* ZnInGaO$_{4}$ (space group R3m, No. 160), gadolinium atom occupying a zinc lattice site (GdZn), ordered model, charge +1, no free-carrier scattering, 1e20 defects/cm³, averaged over directions: r²SCAN + T-matrix and Boltzmann transport (remark: this method missed its lab check on dopants that give free carriers; the defect's scattering is probably a little low; the real, disordered material conducts heat much less well) lattice thermal conductivity at 300 K (with only the defect's force-constant change) 19.1 W/(m K)
* 4H-SiC (space group P63mc), Ru on C's site, 4H polytype, quasi-cubic (k) C site, neutral, 1e20 defects/cm³: HSE06 (partly with r²SCAN force constants) + T-matrix and Boltzmann transport (remark: the same calculation in r2SCAN missed its lab check; from a small supercell, whose images affect the defect strongly; rough, as it relaxed to another structure than r2SCAN's; that move may be an artifact of one k-point) lattice thermal conductivity at 300 K (perpendicular to c) 147 W/(m K), lattice thermal conductivity at 300 K (along c) 131 W/(m K)